DFT results

Ba3O (R-3), (10-11) surface
functional: r2SCAN
work function: 2.31 eV

BaSrLaBiO6 (P-1), (112) surface
functional: r2SCAN+rVV10
surface energy: 1.14 J/m2

arsenopyrite-type RuAsS, (100)-oriented surface
functional: r2SCAN+rVV10
ionization energy: 5.46 eV

wurtzite CoO (P63mc)
functional: r2SCAN
density: 5.40 g/cm³
cohesive energy: 4.89 eV/atom
expt.: CoO (Fm-3m): cohesive energy 937 kJ/mol (heats of formation); CoO (rock salt, Fm-3m): density 6.394 g/cm³ (295 K, X-ray density)